Computed values

revPBE+D3(BJ) gives antiperovskite SnCa₃O a lowest optical phonon frequency at Γ (imaginary shown as negative) of 124.3 cm⁻¹.
DFT (PBEsol) gives tetragonal ordered Hf₀.₂₅Zr₀.₇₅O₂ (P4̄2m) a lowest optical phonon frequency at Γ (imaginary shown as negative) of 98.50 cm⁻¹, a mean high-frequency relative permittivity of 5.482, a n∞ (orientational average) of 2.341 and a Δn (ne − no) of -0.120.
GFN1-xTB (tight binding) gives tetragonal AlIn₂P₂As (I4̄m2) a lowest optical phonon frequency at Γ (imaginary shown as negative) of 32.33 cm⁻¹.
DFT (PBE) gives zinc-blende cadmium selenide (F4̄3m) (+1% biaxial strain in the (001) plane) a lowest optical phonon frequency at Γ (imaginary shown as negative) of 154.7 cm⁻¹.
DFT (PBE) predicts that tetragonal PbHfBa₂O₆ (P4/mmm) has a lowest optical phonon frequency at Γ (imaginary shown as negative) of 67.53 cm⁻¹.
PET-OMat-S (machine-learned potential) predicts that a sheet of CdF2 has a lowest optical phonon frequency at Γ (imaginary shown as negative) of 234.0 cm⁻¹.
MACE-MPA-0 (machine-learned potential) gives tetragonal NbBiSr₂S₆ (P4/mmm) a lowest optical phonon frequency at Γ (imaginary shown as negative) of -173.6 cm⁻¹.
MACE-MPA-0 (machine-learned potential) predicts that rhombohedral Ni₂MnFe₂ (R3̄m) has a lowest optical phonon frequency at Γ (imaginary shown as negative) of 77.52 cm⁻¹.
EAM (force field) gives monoclinic AgMo₇ (C2/m) a lowest optical phonon frequency at Γ (imaginary shown as negative) of 128.4 cm⁻¹.
PET-OMat-S (machine-learned potential) gives a sheet of Pt₃Te₂ (+1% biaxial strain in its plane) a lowest optical phonon frequency at Γ (imaginary shown as negative) of -29.51 cm⁻¹.
SevenNet-l3i5 (machine-learned potential) gives LaPb2TaO6 (Pmm2) a lowest optical phonon frequency at Γ (imaginary shown as negative) of -128.2 cm⁻¹.
MACE-MPA-0 (machine-learned potential) gives trigonal GaCu₂ScO₄ (P3̄m1) (+3% biaxial strain in the (0001) plane, other dimensions held) a lowest optical phonon frequency at Γ (imaginary shown as negative) of 52.69 cm⁻¹.
DFT (PBEsol) gives MgZnO2 (R-3m) (-1% uniaxial strain along [0001]) a lowest optical phonon frequency at Γ (imaginary shown as negative) of 171.5 cm⁻¹ and a mean high-frequency relative permittivity of 4.021.
PET-OMat-S (machine-learned potential) predicts that Hf2Zr2CN3 (R-3m) has a lowest optical phonon frequency at Γ (imaginary shown as negative) of 94.53 cm⁻¹.
SevenNet-l3i5 (machine-learned potential) gives cubic Ni₃Ru₅ (Im3̄m) a lowest optical phonon frequency at Γ (imaginary shown as negative) of -100.2 cm⁻¹.
DFT (PBE) gives trigonal ordered Sn₀.₃₇₅Si₀.₆₂₅ (P3m1) a lowest optical phonon frequency at Γ (imaginary shown as negative) of 34.69 cm⁻¹.
MACE-MPA-0 (machine-learned potential) predicts that rhombohedral Ni₂PI (R3̄m) (remark: doubtful: it relaxed to a cell whose proportions differ from the given one's by over 8%) has a lowest optical phonon frequency at Γ (imaginary shown as negative) of -46.94 cm⁻¹.
BLYP predicts that Cu3Au-type Pt₃Mn has a lowest optical phonon frequency at Γ (imaginary shown as negative) of 88.91 cm⁻¹.
MACE-MPA-0 (machine-learned potential) predicts that cubic Al₂CoTi (Fm3̄m) has a lowest optical phonon frequency at Γ (imaginary shown as negative) of 89.01 cm⁻¹.
MACE-MPA-0 (machine-learned potential) predicts that Sr2HfZrO6 (I4/m) has a lowest optical phonon frequency at Γ (imaginary shown as negative) of -84.95 cm⁻¹.
r2SCAN meta-GGA predicts that zinc-blende InSb (F-43m) (+3% biaxial strain in the (001) plane) (remark: doubtful: differences from other cells or methods may come from unequal k-meshes, smearings or other settings) has a lowest optical phonon frequency at Γ (imaginary shown as negative) of 166.5 cm⁻¹.
DFT (PBEsol) gives ScGaN2 (R-3m) (on the lattice of ScAlN2) a lowest optical phonon frequency at Γ (imaginary shown as negative) of 157.3 cm⁻¹.
DFT (PBE) gives hcp lithium metal (P6₃/mmc) (-2% uniaxial strain along [11-20]) (remark: doubtful) a lowest optical phonon frequency at Γ (imaginary shown as negative) of 104.6 cm⁻¹.
PET-OMAD-S (machine-learned potential) gives trigonal ordered Cd₀.₅Zn₀.₅Te (P3m1) (+3% biaxial strain in the (0001) plane) a lowest optical phonon frequency at Γ (imaginary shown as negative) of 34.67 cm⁻¹.